First-principles data

Calculations on the (110) surface plane of V5CoPt4 (P4/mmm, #123) (3.8 Å thick) with HSE06 yield a work function of 4.70 eV.
With HSE06, we obtain for the (001) surface plane of LaRhSi2 (Cmcm, #63) (6.3 Å thick) a work function of 3.84 eV.
With r2SCAN+SOC, we obtain for the (110) surface plane of Zr4Zn3Al (P4/mmm, #123) (4.3 Å thick) a work function of 3.56 eV.
With HSE06, we obtain for the (110) surface of Fe4Co3PtNi2 (P4mm) (6.0 Å film) a work function of 4.91 eV.
Calculations on the (100) surface plane of Sc2ZnAl2 (P4/mbm, #127) (9.8 Å thick) with PBEsol yield a work function of 3.53 eV.
Calculations on the (11-20) surface of Pt3Pd2Zn4 (P-3m1) (8.5 Å film) with BLYP yield a work function of 4.44 eV.
With PBEsol, we obtain for the (10-10) surface plane of LaAu2In (P63/mmc, #194) (12.5 Å thick) a work function of 3.49 eV.
With r²SCAN, we obtain for the (010) surface of SnGe3 (Pmm2) (13.7 Å film, hydrogen-capped) a work function of 4.26 eV.
Calculations on the (110) surface of Mg2TiAu3 (P4/mmm) (4.5 Å film) with PBEsol yield a work function of 4.02 eV.
With PBEsol, we obtain for the (001) surface plane of MgScNi (Cmcm, #63) (7.5 Å thick) a work function of 3.68 eV.
Calculations on the (10-10) surface plane of BaIrGa2 (P63/mmc, #194) (7.4 Å thick) with r²SCAN yield a work function of 3.44 eV.
Calculations on the (100) surface plane of LaRuAsO (P4/nmm, #129) (8.2 Å thick) with LDA yield a work function of 3.94 eV.
Calculations on the (111) surface of Ag3ZnIn8 (Pm-3m) (11.3 Å film) with r2SCAN+D4 yield a work function of 4.09 eV.
With HSE06, we obtain for a (110) film of AuBi (about 10 Å thick, with Cu for the outermost Au) a work function of 4.22 eV.
Calculations on the (11-20) surface of Au2GeSb (R-3m) (4.0 Å film) with PBEsol (remark: doubtful) yield a work function of 4.39 eV.
Calculations on an atomically thin sheet of AsP3 (Pm, #6) (4-layer-thick film) with rVV10 (remark: doubtful) yield a work function of 4.32 eV.